Simulation summary

Q: What does LAK on r2SCAN geometries give for an O atom (bonded to 3 In; 3.05 Å from the defect) at interstitial H (charge +1; as a hydroxyl; nearest metals Zn at 2.4 Å, Ga at 2.5 Å, Ga at 2.6 Å, In at 2.8 Å and In at 3.0 Å) in a-InGaZnO4 at a low density of 4.75 g/cm³ (remark: such values missed their lab check; a learned potential made the glass; includes a lasting rearrangement of the glass)?
A: The ¹⁷O NMR quadrupolar coupling parameter C_Q is 5.06 MHz.